Computed values

AuSn3 (Fm-3m) | PET-OMAD-S (machine-learned potential) | enthalpy of formation 0.03 eV/atom
GaNbS4 (P2/m, No. 10) | PET-OMAD-S+D3(BJ) (machine-learned potential) | enthalpy of formation -0.82 eV/atom
CdLaPd (P-62m, No. 189) | DFT-PBEsol | enthalpy of formation -0.67 eV/atom
TaGa (P4/mmm, No. 123) | MACE-MPA-0 (machine-learned potential) | enthalpy of formation -0.13 eV/atom
HfV (P-6m2, No. 187) | DFT-PBE | enthalpy of formation 0.36 eV/atom
NbVN2 (P-6, No. 174) | DFT-PBEsol | enthalpy of formation -1.29 eV/atom
TiNi3GeSi3 (Pm, No. 6) | MACE-MPA-0 (machine-learned potential) | enthalpy of formation -0.37 eV/atom
MnFe5Ni6 (P4/mmm, No. 123) | MACE-MPA-0 (machine-learned potential) | enthalpy of formation -0.04 eV/atom
HgInAlTe4 (I-4, No. 82) | MACE-MPA-0 (machine-learned potential) | enthalpy of formation -0.38 eV/atom
Cd3B2Ge3C2 (P-6m2, No. 187) | PET-OMat-S (machine-learned potential) | enthalpy of formation 0.88 eV/atom
SrGa3 (Pm-3m) | DFT-PBE | enthalpy of formation -0.20 eV/atom
Zr3Co3Ge2Si (P-6, No. 174) | PET-OMat-S (machine-learned potential) | enthalpy of formation -0.70 eV/atom
Pb2NbSnO6 (P4/mmm, No. 123) | r²SCAN+rVV10 (remark: doubtful: it includes the strain energy of another functional's geometry) | enthalpy of formation -1.93 eV/atom
ZnGeO2 (P4mm, No. 99) | DFT (LDA) | enthalpy of formation -1.17 eV/atom
Al2NP (Amm2, No. 38) | PET-OMat-S+D3(BJ) (machine-learned potential) (remark: doubtful: it relaxed to a cell whose proportions differ from the given one's by over 8%) | enthalpy of formation -0.34 eV/atom
GaGe2InTe5 (P3m1, No. 156) | rev-vdW-DF2 | enthalpy of formation -0.15 eV/atom